Simulation summary

Within collision-limit rate theory on ωB97M-V//ωB97X-D3(BJ), the protolytic cleavage of a ligand from ScBr3 by HN(CH3)2 yielding Sc(N(CH3)2)Br2 and HBr in the gas phase (remark: this method missed its lab check on rates; no saddle was found, and the real rate may be far lower; the pair may be trapped as a complex) is found to have a log10 P_rxn per collision (upper limit, 100 °C, high-P limit) of -11.4, a log10 P_rxn per collision (upper limit, 200 °C, high-P limit) of -9.2, a log10 P_rxn per collision (upper limit, 300 °C, high-P limit) of -7.7 and a log10 P_rxn per collision (upper limit, 400 °C, high-P limit) of -6.7.